Simulation summary

compound & symmetry & system & functional & remark & result \\
\hline
clean (0001)-oriented α-Al$_2$O$_3$ surface & - & surface O atom (bonded to 5 Al; 2.2 Å below the adsorbate-free surface's top heavy atom; one of 2 alike) beside intact adsorbed SnCl4, surface coverage 0.73 nm⁻² & r2SCAN ΔSCF on r2SCAN+rVV10 geometries & its lab check passed, but had no case like this; partly dissociated, with a bond stretched by over 18%; at best metastable, as a reacted form is lower & O 1s BE (vs. E$_{vac}$ of the adsorbate-free surface, one-point calibration to experiment) 535.73 eV; O 1s CLS relative to the substrate component 0.39 eV; O 1s BE shift from the substrate line (initial-state part only) 0.45 eV; final-state (screening) contribution to the O 1s binding energy shift from the substrate line -0.06 eV \\
R3m-structured InGaZnO$_4$ with 7.7×10²⁰ Lu atoms per cubic centimeter in place of 6.25% of its Ga atoms & - & Ga and Zn on separate crystal planes, periodically arranged neutral dopants, cell fixed to the undoped r2SCAN one, spin-orbit interaction omitted & LAK on r2SCAN geometries & not checked against measurements & scattering potential of the dopant for conduction electrons (product of cell volume and r.m.s. matrix element, wave vector change 0.60 Å⁻¹, 1.09 eV from the band edge) 39 eV Å³ \\
In-Ga-Zn oxide (amorphous, 3:1:2 metal atomic ratio) & - & O atom (of a hydroxyl; neighbours Ga at 1.86 Å (which has 5 O), In at 2.11 Å (6 O); H at 1.015 Å; 1.01 Å from the defect) at interstitial H (charge +1; as a hydroxyl; nearest metals Ga at 2.3 Å, In at 2.7 Å, In at 2.7 Å, In at 2.9 Å and In at 2.9 Å), 1 eV line broadening, absolute energy scale set by the measured peak of ZnO & r2SCAN with half a core hole & not checked against measurements; a learned potential made the glass; includes a lasting rearrangement of the glass & oxygen K-edge photoabsorption cross section at peak 1 of 2 1.50 Mb; oxygen K-edge photoabsorption cross section at peak 2 of 2 0.72 Mb \\
N on As's site with added H near the interface of Al2O3 on As-terminated In0.5Ga0.5As(001) & - & d = 3.8 Å into In$_{0.5}$Ga$_{0.5}$As, interface 1: upper As-term. In$_{0.5}$Ga$_{0.5}$As(001)/Al$_2$O$_3$ & HISS & one site in one model; not checked against measurements & hydrogen binding energy (positive when bound, relative to the free atom) for a charge-conserving reaction at q = 0 2.76 eV; E$_{bind}$(H) (relative to the isolated atom, ε$_F$ at the VBM of In$_{0.5}$Ga$_{0.5}$As, positive if exothermic) 3.60 eV; H removal energy referenced to the free atom at E$_F$ = (E$_c$ + E$_v$)/2 of In$_{0.5}$Ga$_{0.5}$As (positive if bound) 3.18 eV \\
gaseous SiOFBr & - & name: bromofluorooxosilicon & binary-encounter-Bethe (BEB) theory on Hartree-Fock orbitals with an ωB97M-V threshold & this method missed its lab check & maximum total EI cross section 7.95 Å² \\
a shorted capacitor of wurtzite Al0.67Sc0.33N (0001) on Pt(111) and under Pd(111) & - & 8 cation planes thick, ordered alloy with zigzag chains of the rarer cation, fcc Pt and fcc Pd strained to fit the film, abrupt single-domain model & spin-polarized r2SCAN+rVV10 on geometries relaxed without spin & not checked against measurements & excess energy of the P↑ state over the P↓ state 0.15 J/m² \\
the gas-phase abstraction Ru(cymene)(chd) + OH → Ru(cyclo[C(CH(CH2)(CH3))CHCHC(CH3)CHCH])(chd) + H2O & - & chd: 1,3-cyclohexadiene, cymene: p-cymene & PBE0-D3(BJ)//ωB97X-D3(BJ) & the same calculation in ωB97M-V missed its lab check on transition metals' reaction enthalpies & 298 K reaction enthalpy -69.9 kJ mol⁻¹ \\
CH$_3$CH$_2$CH$_3$ adsorbed on the Ir(100) surface & - & - & rev-vdW-DF2 & - & carbon–carbon bond length in the adsorbate 1.52 Å; adsorbate C–H bond length 1.15 Å \\
ordered Hf$_{0.5}$Zr$_{0.5}$O$_2$ & Pc, monoclinic & scandium atom occupying a hafnium lattice site complexed with a carbon atom occupying an oxygen lattice site, polar orthorhombic phase, Hf and Zr in alternate (001) planes, charge 0, spin 1/2, on the O site with 2 Hf and 1 Zr at a mean 2.11 Å, about C1 symmetry, nucleus: Zr with 6 O at 2.04 to 2.34 Å and 1 C at 2.36 Å, 2.36 Å from the atom with the most spin & r2SCAN on HSE06 geometries & this charge is never the stable one; the isotropic part is numerically unsure by about 3 MHz; the isotropic part lacks core polarization; in a test radical the isotropic part was over 25% off the all-electron value & ⁹¹Zr isotropic hyperfine coupling constant -72.3 MHz \\
H-decorated V_Ga near the Al$_2$O$_3$/GaN(0001) interface & - & Al$_2$O$_3$/GaN interface 1, gallium-polar (0001) orientation of the GaN, 0.8 Å into the GaN & HSE & one site in one model & net spin magnetic moment in charge state +2 2 Bohr magnetons; closest-neighbor bond length of the H atom, to N, charge state +2 1.021 Å; IAO charge on the hydrogen atom (q = +2) 0.32 e; maximum Hirshfeld spin moment on a single atom (N), charge state +2 0.93 Bohr magnetons \\
monolayer of MoS2, then modified (S replaced by 2 O: 5.7 per nm²) & - & recoil ejection of SO3 from the surface, kick along the outward normal to the group SO3 as a whole with ligands that it shared with its neighbours, which has 1 S-O and 1 O-Mo bonds to the surface and whose S lies 0.71 Å below the highest atom, 1.40 nm² cell at 0 K, one trajectory after a recoil of 2.007 eV & r2SCAN molecular dynamics & may be off, as the trajectory didn't conserve energy well & max. displacement in the slab as the SO$_3$ group gets clear 0.86 Å \\
the gas-phase dissociative ionization e⁻ + YEt2(OH) → YEt(OH) + C2H5⁺ + 2 e⁻ & - & - & B2GP-PLYP-D3(BJ)//ωB97X-D3(BJ) & not checked against measurements & thermochemical threshold at 0 K 10.71 eV \\